[r2SCAN+rVV10] bare (0001) β-Si3N4, surface Si atom (bonded to 3 N, and to Cl of the adsorbate; 0.3 Å below the adsorbate-free surface's top heavy atom) beside reacted SiCl4 (split into Cl3Si (on N and Si) and Cl (on Si)), adsorbate coverage of 0.67 per nm² (remark: the surface is metastable, as it has a lower form; other products may be lower): shortest Si–N bond length = 1.61 Å, distance from Si to its farthest bonded N neighbor = 1.77 Å, Si(surface)-Cl(adsorbate) bond distance = 2.31 Å